Computed values

Calculations on Ge2Si in Imm2 (pressure: 8 GPa) with HSE yield a calculated smallest valence-to-conduction band gap at the same k-point of 1.644 eV.

With GGA-PBE, we obtain for a sheet of MoNbSe2Te2 (strained +1.5% along both in-plane axes) a density of states N(E) averaged over approximately EF ± 0.2 eV of 0.532 states/eV per atom, an E_strain of 4.593 meV/atom and an average in-plane stress σ2D (+ tensile, − compressive) of 1.196 N/m.